Calculated properties

compound; system; method; remark; result
thermal ALD of MoSi2 on Mo/Si-terminated tetragonal MoSi2(110) from MoH2Cp2, then SiCl4, then H2; doses: 10 Pa for 2 s then 100 Pa for 10 s then 100 Pa for 10 s, with 5 s purges; a mean-field microkinetic model on optB88-vdW//rev-vdW-DF2 (worse than guessing on published processes); "this model missed its lab check; the precursor already loosens a ligand as it lands; the model has no sink for the precursor's carbon, so any that stays limits growth; some by-products' volatility is assumed; no growth of MoSi2, with solid C favoured; that may be false, as this functional puts deposition too far uphill"; "net Mo growth per cycle at 200 °C 0.00 atoms/nm²; net Si growth per cycle at 200 °C 0.00 atoms/nm²; net Mo growth per cycle at 300 °C 0.00 atoms/nm²; net Si growth per cycle at 300 °C 0.00 atoms/nm²; net Mo growth per cycle at 400 °C 0.00 atoms/nm²; net Si growth per cycle at 400 °C 0.00 atoms/nm²"
thermal ALD growth of Mo on the Mo(321) surface by alternating Mo(η6-C6H5Et)2 and O2 pulses; doses: 10 Pa for 2 s then 100 Pa for 10 s, with 5 s purges, PhEt: ethylbenzene; a mean-field microkinetic model on rev-vdW-DF2 (worse than guessing on published processes); "this model missed its lab check; the growth of metal is probably false, as such processes give oxides; every site acts as a step edge in the model; the precursor already loosens a ligand as it lands; the model has no sink for the precursor's carbon, so any that stays limits growth; saturation is unsure, as dense layers rebuild the surface; by-products leave only because the model's crowding weakens their binding; self-limited growth"; net Mo growth per cycle at 400 °C 18 atoms/nm²